Calculated properties

Compound & Space group & Theory & Result \\
\hline
monoclinic Sr$_{2}$CuN$_{2}$O$_{8}$ & C2/m & MACE-MPA-0 (machine-learned potential) & shear modulus (Hill average) 21.21 GPa; Young's modulus (Hill average) 56.64 GPa; Poisson's ratio (Hill average) 0.335; longitudinal speed of sound in a polycrystal 4.845 km/s; transverse speed of sound in a polycrystal 2.412 km/s; elastic Debye temperature 335.7 K \\
monoclinic Y$_{6}$ScInN$_{8}$ & C2/m & SevenNet-0 (machine-learned potential) & shear modulus (Hill average) 82.54 GPa; Young's modulus (Hill average) 210.6 GPa; Poisson's ratio (Hill average) 0.276; longitudinal speed of sound in a polycrystal 6.742 km/s; transverse speed of sound in a polycrystal 3.750 km/s; elastic Debye temperature 513.0 K \\
rhombohedral Pd$_{3}$Cu$_{2}$ & R$\bar{3}$m & EAM (force field) & shear modulus (Hill average) 42.11 GPa; Young's modulus (Hill average) 116.5 GPa; elastic constant C11 241.6 GPa; elastic constant C12 137.9 GPa; elastic constant C13 122.0 GPa; elastic constant C33 252.5 GPa \\
Li9NTe3 & Pm-3m & WC & shear modulus (Hill average) 25.53 GPa; Young's modulus (Hill average) 61.14 GPa; elastic constant C11 63.14 GPa; elastic constant C12 18.94 GPa; elastic constant C44 28.11 GPa \\
tetragonal CoPdSi & P4/nmm & SevenNet-0 (machine-learned potential) & shear modulus (Hill average) 40.52 GPa; Young's modulus (Hill average) 113.2 GPa; elastic constant C11 211.3 GPa; elastic constant C12 166.0 GPa; elastic constant C13 149.1 GPa; elastic constant C33 315.1 GPa \\
orthorhombic Sn$_{3}$Ge$_{4}$Si$_{3}$ & Imm2 & SevenNet-0 (machine-learned potential) & shear modulus (Hill average) 15.24 GPa; Young's modulus (Hill average) 41.72 GPa; Poisson's ratio (Hill average) 0.368; Vickers hardness (empirical estimate) 2.302 GPa; longitudinal speed of sound in a polycrystal 3.960 km/s; transverse speed of sound in a polycrystal 1.807 km/s \\
orthorhombic Ga$_{2}$AlSb$_{2}$As & C222$_{1}$ & PET-MAD-S 1.6 (machine-learned potential) & shear modulus (Hill average) 32.77 GPa; Young's modulus (Hill average) 82.07 GPa; Poisson's ratio (Hill average) 0.252; Vickers hardness (empirical estimate) 4.948 GPa; longitudinal speed of sound in a polycrystal 4.447 km/s; transverse speed of sound in a polycrystal 2.560 km/s \\
monoclinic NaLa$_{2}$TlS$_{4}$ & P2/m & PET-OMat-S (machine-learned potential) & shear modulus (Hill average) 20.30 GPa; Young's modulus (Hill average) 51.85 GPa; Poisson's ratio (Hill average) 0.277; longitudinal speed of sound in a polycrystal 3.753 km/s; transverse speed of sound in a polycrystal 2.083 km/s; elastic Debye temperature 227.2 K \\